Simulation summary

PBEsol run on WPd9Zn2 (space group P4/mmm) finished: bulk modulus = 198 GPa
r2SCAN+SOC run on Sc2SbSe (space group P-6m2), (11-20) surface, 9.8 Å film finished: work function = 3.88 eV
PBEsol run on ZrTiMn4 (space group P-3m1), (10-10) surface, 8.3 Å film (remark: doubtful: the cells may be in different spin or electronic states, so their differences needn't come from the stated change) finished: mean distance to the nearest neighbour = 2.388 Å, shortest distance between two atoms = 2.114 Å
r²SCAN run on CsGaSe2 (space group C2), neutral vacant Ga site (Va_Ga) (site 2 of 2), 32 atoms per supercell finished: mean outward shift of the defect site's first shell of neighbours = -0.020 Å, largest shift of a host atom = 0.881 Å
LDA run on In8As3Sb5 (space group Cm), Si at the As position (Si_As) (site 2 of 3), 1/9 substitution (remark: doubtful: it includes the strain energy of another functional's geometry) finished: substitution energy = 1.21 eV
HSE06 run on HfPdZn2 (space group F-43m), neutral Zn vacancy (next to 4 Hf and 4 Zn), 32-atom cell, from the pure elements (remark: doubtful: it includes the strain energy of another functional's geometry) finished: formation energy = 0.56 eV
PET-OMAD-S (machine-learned potential) run on Pd3TeS2 (space group R32) finished: highest zone-centre vibration of the computed cell = 250.2 cm⁻¹
HSE06 run on TiNbGe (space group I4/mmm), (100) surface plane, film thickness 11.2 Å finished: work function = 3.91 eV
r²SCAN run on Pt2S3Se, sheet (remark: doubtful) finished: ionization energy = 6.60 eV
SevenNet-0 (machine-learned potential) run on hafnium germanate (space group P4/nbm) finished: lowest optical phonon at the zone centre (negative if imaginary) = 115.0 cm⁻¹
HISS run on Sc3PdCu8 (space group P3m1) finished: density of states within about 0.4 eV of the Fermi level = 0.441 states/eV per atom
LDA run on Au2GeSb (space group R-3m), (11-20) surface, 4.0 Å film finished: density of states within about 0.2 eV of the Fermi level = 0.427 states/eV per atom
MACE-MPA-0 (machine-learned potential) run on Fe2Al (space group I41/amd), (110) surface, 3.8 Å film finished: surface energy = 2.06 J/m²
HSE06 run on Hf3ZrTi4As4 (space group Amm2) finished: formation energy = -1.05 eV per atom
optB88-vdW run on InGa3 (space group I4/mmm) finished: density of states within about 0.2 eV of the Fermi level = 0.375 states/eV per atom, mean Fermi velocity = 14.80 10⁵ m/s
PBEsol run on Ca2MgSbBi (space group Cmc21) finished: volume = 29.4 Å³ per atom
r2SCAN-L run on A15 V3Pd (space group Pm-3n), Ir at the vanadium position (Ir_V), 1/24 substitution (remark: doubtful: it includes the strain energy of another functional's geometry) finished: substitution energy = -0.81 eV
HSE06 run on Pt2Cu, (0001) film, about 13 Å thick, with Ni for the outermost Pt (remark: doubtful) finished: magnetic moment = 0.26 μB per atom
PBEsol run on WCo8 (space group I4/mmm) finished: bulk modulus = 257 GPa
optB88-vdW run on alumina (space group Pbcn), Te at the Al position (Te_Al), 6.25% Te doping finished: theoretical widest gap near the Fermi level = 2.556 eV, theoretical gap between filled and empty levels = 0.571 eV; vs measured: undoped Al2O3 (α, R-3c): band gap 8.8 eV (direct)
HSE06 run on Zr4RhCu3 (space group R-3m), neutral Cu-on-Zr antisite (Cu_Zr) (8-fold site), 32-atom host supercell, chemical potentials taken from the elemental phases (remark: doubtful: it includes the strain energy of another functional's geometry) finished: formation energy = 0.85 eV
SevenNet-0 (machine-learned potential) run on HfSnGe2O8 (space group Cmmm) finished: formation energy = -2.09 eV per atom
HSE06 run on Nb3W2Mo4 (space group P-3m1), (10-10) surface plane, film thickness 15.5 Å (remark: doubtful: it includes the strain energy of another functional's geometry) finished: surface energy = 3.40 J/m²
r²SCAN run on cubic BaNbO3, As at the Nb position (As_Nb), 1/7 substitution finished: substitution energy = 4.98 eV
HSE06 run on Fr3RbCuAg3 (space group Fmmm) finished: volume = 46.6 Å³ per atom
LDA run on TiSi2C3 (space group Cm), neutral C vacancy (site 4 of 6), 48-atom cell finished: net spin moment of the cell = 2 μB, largest spin moment on one atom = 0.701 μB
r²SCAN run on Al4PAs2Sb (space group I-42m) finished: electron effective mass = 0.26 electron masses
LDA run on SrMg2Rh (space group Cmcm), (001) surface, 16.0 Å film (remark: doubtful: it includes the strain energy of another functional's geometry) finished: surface energy = 0.83 J/m²
r2SCAN+rVV10 run on Ni2AgIn (space group P-3m1), Mg at the In position (Mg_In) (6-fold site), 1/9 substitution finished: substitution energy = 0.50 eV
PBEsol run on LiRhS2 (space group P-3m1) finished: elastic Debye temperature = 393.4 K
PBEsol run on PtNiAuGa (space group P4mm) finished: density of states within about 0.4 eV of the Fermi level = 0.388 states/eV per atom
HISS run on Y5CuGa4 (space group P4/mmm) finished: density of states within about 0.2 eV of the Fermi level = 0.471 states/eV per atom